Calculated properties

With rev-vdW-DF2, we obtain for PbSnSe2 (#129) (remark: doubtful: it includes the strain energy of another functional's geometry) an E_f of -0.5 eV atom⁻¹.
With PBEsol, we obtain for the (10-11) surface of YNi6Ge6 (P6/mmm) (7.7 Å film) an average DOS within approximately ±0.2 eV of the Fermi level of 0.685 states/eV per atom.
With PBEsol, we obtain for a neutral missing Nb atom (v_Nb) in ScSi2NbO8 (#82) (48 atoms per supercell) a calculated maximum gap around the Fermi energy of 1.489 eV and a calculated occupied-unoccupied gap of 0.000 eV.
With PBEsol, we obtain for TiTaCo6 (#25) a V/N of 11 Å^3/atom.
With r2SCAN, we obtain for Ba3As2Sb (#189) an E_f of -1.3 eV atom⁻¹.
With B3LYP, we obtain for ScAlN2 (#160) a calculated maximum gap around the Fermi energy of 4.420 eV and a calculated occupied-unoccupied gap of 4.420 eV.
With HSE06+D3(BJ), we obtain for Br on the Te site (Br_Te) (site 7 of 7) in Bi3Sb3Se2Te7 (#156) (on 1 of 21 sublattice sites) (remark: doubtful: it includes the strain energy of another functional's geometry) a substitution energy of -0.3 eV.
With HSE06, we obtain for a (10-10)-oriented surface of La6IrCo (#148) (7.8 Å thin film) an average DOS within approximately ±0.2 eV of the Fermi level of 0.932 states/eV per atom.
Calculations on ZrTi2Fe3 (#123) with SevenNet-l3i5 (machine-learned potential) yield a G_Hill of 45.99 GPa, a Hill-averaged Young's modulus of 126.1 GPa, a C11 of 260.2 GPa, a C12 of 100.0 GPa, a C13 of 118.8 GPa and a C33 of 272.5 GPa.
With r2SCAN, we obtain for Rb substituting for Ba in Ba2ThAg2Se5 (C2/m) (1 in 6) a unit-cell parameter a of 14.61 Å, a lattice constant b of 4.399 Å, a length of lattice vector c of 10.29 Å, an average distance from the dopant site to its 7 nearest neighbors of 3.480 Å and an atomic volume change ΔΩ/Ω0 of 0.409 %.
Calculations on Ga2PAs (#11) with WC yield a V/N of 22 Å^3/atom.
Calculations on LiLuS2 (#141) with MS0 yield a hole effective mass mh* harmonically averaged over directions of 0.577 m_e.